{"compound": "(11-20)-oriented double perovskite La2FeCoO6 surface", "space_group": "#148", "system": "10.9 Å thick film", "method": "HSE12", "net magnetic moment μ [μB per atom]": 0.6}
{"compound": "CrPt4PdP", "space_group": "P4/mmm", "system": "Ir substituting for Pt, 1 in 16", "method": "DFT (r2SCAN)", "ΔE_sub [eV]": 0.4}
{"compound": "Ca2Ir2Ni", "space_group": "#71", "method": "DFT (r2SCAN)", "cell volume per atom [Å3/atom]": 20}
{"compound": "MgTiF6", "space_group": "R-3", "system": "Sb substituting for Ti, 1 in 4", "method": "DFT (PBEsol)", "ΔE_sub [eV]": 6.9}
{"compound": "Sc2TeSe", "space_group": "P63/mmc", "system": "Cl substituting for Te, 1 in 8", "method": "DFT (r2SCAN)", "unit cell dimension a [Å]": 3.950, "c [Å]": 13.25, "mean distance between the dopant and its 6 nearest neighbours [Å]": 3.004, "relative change in mean atomic volume [%]": -0.839}
{"compound": "Ga6Te4SeS", "system": "sheet", "method": "hybrid DFT (HSE06)", "theoretical widest band gap in the vicinity of the Fermi level [eV]": 2.334, "theoretical E_LUMO − E_HOMO [eV]": 2.334}
{"compound": "Cu2GeSSe2", "space_group": "#8", "system": "Ga dopant on a Ge site, site fraction 1/5", "method": "SG4", "remark": "doubtful: it includes the strain energy of another functional's geometry", "ΔE_sub [eV]": -0.9}
{"compound": "zircon-type ZrSiO4", "system": "Ga dopant on a Zr site, site fraction 1/6", "method": "r2SCAN+rVV10", "remark": "doubtful: the moment doesn't fit the electron count, so bands are partly filled on this k-mesh", "total magnetic moment per cell [μB]": 0.768, "maximum atom-resolved spin moment [μB]": 0.059}
{"compound": "MoSeTe", "space_group": "#58", "system": "sheet, 3L", "method": "DFT (PBEsol)", "valence band maximum below the vacuum level [eV]": 5.0}
{"compound": "thortveitite (scandium pyrosilicate)", "system": "Mn dopant on a Si site, site fraction 1/6", "method": "GW (G₀W₀@r2SCAN)", "theoretical widest band gap in the vicinity of the Fermi level [eV]": 3.210, "theoretical E_LUMO − E_HOMO [eV]": 3.210}
{"compound": "Cd6HgTe7", "space_group": "#1", "system": "neutral Cd vacancy (site 1 of 6), 28 atoms per supercell, pure elements as reference", "method": "PET-OMAD-S (machine-learned potential)", "formation enthalpy [eV]": 2.2}
{"compound": "SrSbS2I", "space_group": "P21/m", "system": "(010) surface, 15.7 Å film", "method": "DFT (PBEsol)", "surface energy per unit area [J m-2]": 0.2}
{"compound": "(1 0 0)-oriented Pd2In3 surface", "space_group": "#127", "system": "3.6 Å thick film", "method": "DFT (PBEsol)", "work function [eV]": 4.3}
{"compound": "K2Cd2STeSe", "space_group": "#8", "method": "OFR2", "mixing enthalpy with respect to C2/m K2Cd2STe2 and C2/m K2Cd2SSe2 [meV atom⁻¹]": 5.454}
{"compound": "(0 0 1)-oriented barite-type TlO4Cl surface", "system": "11.2 Å thick film", "method": "HISS", "theoretical band gap [eV]": 6.9}
{"compound": "triiron tetrasulfide (Fe3S4)", "space_group": "#12", "method": "TM", "remark": "doubtful: it includes the strain energy of another functional's geometry", "formation energy from the elements [eV/atom]": -0.5}
{"compound": "Y2Se2Te", "space_group": "#71", "method": "hybrid DFT (HSE06)", "formation energy from the elements [eV/atom]": -2.0}
{"compound": "Ni5InTe", "space_group": "#123", "system": "neutral Ni on the Te site, supercell size: 28 atoms", "method": "DFT (r2SCAN)", "average displacement of first-nearest-neighbor atoms away from the defect site [Å]": -0.091, "displacement d_max of the most displaced host atom [Å]": 0.091}
{"compound": "Ti2Rh8Zn3InGa2", "space_group": "I4/mmm", "method": "DFT (r2SCAN)", "cell volume per atom [Å3/atom]": 14}
{"compound": "(1 0 0)-oriented Ti2Si surface", "space_group": "#140", "system": "9.1 Å thick film", "method": "DFT (PBEsol)", "surface energy per unit area [J m-2]": 2.9}
{"compound": "Zr2PdAu3", "space_group": "P4mm", "system": "neutral B interstitial, 24-atom cell, from the pure elements", "method": "DFT (r2SCAN)", "formation enthalpy [eV]": 0.7}
{"compound": "Ru2GeSn", "space_group": "P4/mmm", "system": "neutral Sn-on-Ge antisite, 32-atom cell", "method": "DFT (r2SCAN)", "average displacement of first-nearest-neighbor atoms away from the defect site [Å]": 0.053, "displacement d_max of the most displaced host atom [Å]": 0.053}
{"compound": "V2MoMn", "space_group": "#225", "method": "DFT (r2SCAN)", "remark": "without LO-TO splitting", "highest optical phonon frequency at Γ [cm-1]": 294}
{"compound": "Ti3VC2N2", "space_group": "P4/mmm", "method": "DFT (r2SCAN)", "unit cell dimension a [Å]": 4.222, "c [Å]": 4.262}